Calculations on Sr2CoCuN (P4/mmm) with r²SCAN yield a R(450 nm) of 43 %, a R(550 nm) of 43 %, a R(633 nm) of 40 % and a R(650 nm) of 40 %.
Calculations on PbCuOsO₅ (C2/c, no. 15) with r2SCAN+U yield an average partial charge on lead by Bader partitioning of 1.55 e, an average partial charge on copper by Bader partitioning of 0.99 e, an average partial charge on osmium by Bader partitioning of 2.63 e and an average partial charge on oxygen by Bader partitioning of -1.03 e.